rhombohedral Mg3CdZn3O7 in R3m by hybrid DFT (HSE06) => theoretical band-gap energy 2.1 eV